First-principles data

| formula | system | method | remark | result |
|---|---|---|---|---|
| amorphous SiO₂ film surface with an areal OH density of 4.1/nm² | reaction C4H7O2* + H2 → nPrCOOH + H* at a full inhibitor layer of butanoic acid (bound by nPrCOOH + OH* → C4H7O2* + H2O; 3.4 per nm²), 1.45 nm² supercell, gas pressure 10 Pa | transition-state theory on rev-vdW-DF2//r²SCAN+rVV10 | r2SCAN+rVV10 missed its lab check on layers' densities and losses; a lower path may exist; one patch of a glass that a learned potential made; the loss may only thin the layer; the saddle covers only part of the step; the slab has a lower form | lg(r_net / s⁻¹) per site, competing pathways excluded, T = 150 °C -15.3; lg(r_net / s⁻¹) per site, competing pathways excluded, T = 250 °C -12.0; lg(r_net / s⁻¹) per site, competing pathways excluded, T = 350 °C -9.8; lg(r_net / s⁻¹) per site, competing pathways excluded, T = 450 °C -8.1 |
| bare TiN(100) surface | reaction [C6H13S]* + Mo(CO)6 → [C6H13S]Mo(CO)5* + CO at a full inhibitor layer of hexanethiol (bound by HexSH → C6H13S* + ½ H2; 5.6 per nm²), 1.78 nm² supercell, gas pressure 10 Pa | transition-state theory on optB88-vdW//r²SCAN+rVV10 | not checked against measurements; from a constrained structure, not a true saddle; its electronic state is in doubt; the final products' energy is unknown; with estimated vibrations | lg(r_net / s⁻¹) per site, competing pathways excluded, T = 150 °C -68.9; lg(r_net / s⁻¹) per site, competing pathways excluded, T = 250 °C -56.1; lg(r_net / s⁻¹) per site, competing pathways excluded, T = 350 °C -47.4 |
| Ru(0001), with a quarter layer of O in hcp hollows (2×2) | reaction MoO2Cl2 → MoO2Cl* + Cl* at a full inhibitor layer of aniline (bound by aniline → C6H6N* + ½ H2; 4.0 per nm²), 1.76 nm² cell, gas at 10 Pa | transition-state theory on r²SCAN+rVV10 | not checked against measurements; from a constrained structure, not a true saddle; the inhibitors move aside, over an unknown barrier; the product can fall back, so it assumes a further step that takes 1 s; the top may be a constrained point on the way into the layer; with estimated vibrations | lg(r_net / s⁻¹) per site, competing pathways excluded, T = 250 °C -14.6; lg(r_net / s⁻¹) per site, competing pathways excluded, T = 400 °C -14.3; lg(r_net / s⁻¹) per site, competing pathways excluded, T = 550 °C -14.1 |
| bare Cu(111) | reaction C4H7O2* → C3H7* + CO2 at a full inhibitor layer of butanoic acid (bound by nPrCOOH → C4H7O2* + ½ H2; 6.1 per nm²), 1.48 nm² cell | transition-state theory on optB88-vdW//r²SCAN+rVV10 | r2SCAN+rVV10 missed its lab check on layers' densities and losses; faster ways of decomposing weren't searched; with estimated vibrations | lg(r_net / s⁻¹) per site, competing pathways excluded, T = 150 °C -19.8; lg(r_net / s⁻¹) per site, competing pathways excluded, T = 250 °C -13.5; lg(r_net / s⁻¹) per site, competing pathways excluded, T = 350 °C -9.2; lg(r_net / s⁻¹) per site, competing pathways excluded, T = 450 °C -6.1 |
| hydroxylated (-111) surface of monoclinic HfO₂ with terminal and bridging OH coverages of 2.3 and 2.3 nm⁻², respectively | reaction O-H* + Hf(NMe2)4 → O-Hf(NMe2)3* + HNMe2 (Hf(NMe2)4 = tetrakis(dimethylamido)hafnium) at a full inhibitor layer of (dimethylamino)trimethylsilane (bound by SiMe3(NMe2) + H* → SiC3H9* + C2H7N; 3.1 per nm²), 1.31 nm² supercell, gas pressure 10 Pa | transition-state theory on ωB97M-V//r²SCAN+rVV10 | not checked against measurements; from a constrained structure, not a true saddle; the final products' energy is unknown; with estimated vibrations | lg(r_net / s⁻¹) per site, competing pathways excluded, T = 150 °C -53.1; lg(r_net / s⁻¹) per site, competing pathways excluded, T = 250 °C -44.6; lg(r_net / s⁻¹) per site, competing pathways excluded, T = 350 °C -38.8 |
| W(110), with half a layer of O in threefold hollows (2×1) | reaction HfCl4 → HfCl3* + Cl* at a full inhibitor layer of (dimethylamino)trimethylsilane (bound by SiMe3(NMe2) → SiC3H9* + C2H6N*; 1.2 per nm²), less one molecule per cell,, 1.70 nm² cell, gas at 10 Pa | transition-state theory on rev-vdW-DF2//r²SCAN+rVV10 | not checked against measurements; the product can fall back, so it assumes a further step that takes 1 s; with estimated vibrations | lg(r_net / s⁻¹) per site, competing pathways excluded, T = 150 °C 0.0; lg(r_net / s⁻¹) per site, competing pathways excluded, T = 250 °C 0.0; lg(r_net / s⁻¹) per site, competing pathways excluded, T = 350 °C -0.1 |